First-principles data

| Crystal | Symmetry | System | Functional | Remark | Result |
|---|---|---|---|---|---|
| free-standing Janus MoSSe ML (2H) containing F at one S site | - | - | dielectric-dependent range-separated hybrid r²SCAN | such values missed their lab check | (+1/0) donor level above the valence band 1.41 eV; (+1/0) donor level below the conduction band 1.19 eV; vacuum-referenced (+1/0) charge transition level -4.93 eV; (0/−1) acceptor level above the valence band 2.41 eV; (0/−1) acceptor level below the conduction band 0.19 eV; vacuum-referenced (0/-1) charge transition level -3.93 eV |
| Nb4N3 | I4/mmm | Hf on Nb's site, the lowest of the inequivalent sites, rich limits set by the pure elements or spontaneous vacancies, ignoring other compounds | optB86b-vdW on r²SCAN geometries | not checked against measurements | solution energy of Hf under Nb-rich conditions, relative to bulk Hf -1.07 eV; solution energy of Hf under N-rich conditions, relative to bulk Hf -3.08 eV |